crystal; symmetry; functional; result
orthorhombic LaPt2Al5 intermetallic; Immm; r2SCAN; "Bader volume averaged over La sites 22.7 Å³; Bader volume averaged over Pt sites 37.5 Å³; Bader volume averaged over Al sites 10.4 Å³"
hexagonal MnZn2 intermetallic; P6/mmm; r2SCAN; "Bader volume averaged over Mn sites 13.2 Å³; Bader volume averaged over Zn sites 14.9 Å³"
GeIrS3; P21/m; r²SCAN+rVV10; "Bader volume averaged over Ge sites 14.2 Å³; Bader volume averaged over Ir sites 15.4 Å³; Bader volume averaged over S sites 21.3 Å³"
GdNiGe; Pnma; r2SCAN; "Bader volume averaged over Gd sites 17.1 Å³; Bader volume averaged over Ni sites 16.2 Å³; Bader volume averaged over Ge sites 20.8 Å³"
monoclinic Y2Ag2Zn3 intermetallic; C2/m; r2SCAN; "Bader volume averaged over Y sites 16.8 Å³; Bader volume averaged over Ag sites 24.6 Å³; Bader volume averaged over Zn sites 18.6 Å³"
monoclinic Ra3PI2; C2/m; r²SCAN+rVV10; "Bader volume averaged over Ra sites 35.8 Å³; Bader volume averaged over P sites 46.1 Å³; Bader volume averaged over I sites 54.3 Å³"
trigonal lanthanum hafnium niobium oxide LaHfNbO6; P-31c; r2SCAN; "Bader volume averaged over La sites 19.4 Å³; Bader volume averaged over Hf sites 10.0 Å³; Bader volume averaged over Nb sites 8.9 Å³; Bader volume averaged over O sites 15.1 Å³"
BiMgS2Br; C2/m; r2SCAN; "Bader volume averaged over Bi sites 23.2 Å³; Bader volume averaged over Mg sites 5.9 Å³; Bader volume averaged over S sites 28.4 Å³; Bader volume averaged over Br sites 34.6 Å³"
WNiP8; P-31c; r2SCAN; "Bader volume averaged over W sites 14.3 Å³; Bader volume averaged over Ni sites 10.6 Å³; Bader volume averaged over P sites 15.3 Å³"
hexagonal V4SnGeC2; P-6m2; r2SCAN; "Bader volume averaged over V sites 9.3 Å³; Bader volume averaged over Sn sites 22.4 Å³; Bader volume averaged over Ge sites 18.6 Å³; Bader volume averaged over C sites 11.2 Å³"
RbIn4; I4/mmm; r2SCAN; "Bader volume averaged over Rb sites 27.7 Å³; Bader volume averaged over In sites 31.8 Å³"
LaPt2Zn3; P6/mmm; r2SCAN; "Bader volume averaged over La sites 22.2 Å³; Bader volume averaged over Pt sites 21.7 Å³; Bader volume averaged over Zn sites 14.4 Å³"
brookite titanium dioxide; Pbca; r2SCAN; "Bader volume averaged over Ti sites 6.9 Å³; Bader volume averaged over O sites 12.6 Å³"
orthorhombic cesium copper americium sulfide CsCuAm2S4; Cmcm; r²SCAN+rVV10; "Bader volume averaged over Cs sites 33.1 Å³; Bader volume averaged over Cu sites 13.2 Å³; Bader volume averaged over Am sites 20.5 Å³; Bader volume averaged over S sites 27.8 Å³"
monoclinic platinum gallium germanide Pt3Ga5Ge; C2/c; r2SCAN; "Bader volume averaged over Pt sites 23.5 Å³; Bader volume averaged over Ga sites 14.2 Å³; Bader volume averaged over Ge sites 16.2 Å³"
rhombohedral sodium zinc chromium oxide Na4ZnCr3O8; R-3m; r²SCAN+U; "Bader volume averaged over Na sites 7.5 Å³; Bader volume averaged over Zn sites 8.6 Å³; Bader volume averaged over Cr sites 7.6 Å³; Bader volume averaged over O sites 12.8 Å³"
orthorhombic Ca2Ni3Ga4 intermetallic; Fmmm; r2SCAN; "Bader volume averaged over Ca sites 13.2 Å³; Bader volume averaged over Ni sites 15.4 Å³; Bader volume averaged over Ga sites 19.8 Å³"
Rh3IrPt4; I4/mmm; r2SCAN; "Bader volume averaged over Rh sites 13.4 Å³; Bader volume averaged over Ir sites 14.9 Å³; Bader volume averaged over Pt sites 15.3 Å³"
Ce6SbS12; R-3; r²SCAN+rVV10; "Bader volume averaged over Ce sites 19.7 Å³; Bader volume averaged over Sb sites 17.1 Å³; Bader volume averaged over S sites 29.2 Å³"
LiNiGa; P63/mmc; r2SCAN; "Bader volume averaged over Li sites 3.2 Å³; Bader volume averaged over Ni sites 16.8 Å³; Bader volume averaged over Ga sites 17.5 Å³"
BaSO4; P21/c; r2SCAN; "Bader volume averaged over Ba sites 23.7 Å³; Bader volume averaged over S sites 3.5 Å³; Bader volume averaged over O sites 16.1 Å³"
paramontroseite vanadium dioxide; Pnma; r²SCAN+U; "Bader volume averaged over V sites 6.8 Å³; Bader volume averaged over O sites 12.6 Å³"
orthorhombic Fe2Rh3Ir3 intermetallic; Pmmm; r2SCAN; "Bader volume averaged over Fe sites 9.4 Å³; Bader volume averaged over Rh sites 14.0 Å³; Bader volume averaged over Ir sites 16.0 Å³"
K2AgBr3; Pnma; r²SCAN+rVV10; "Bader volume averaged over K sites 21.4 Å³; Bader volume averaged over Ag sites 23.3 Å³; Bader volume averaged over Br sites 39.1 Å³"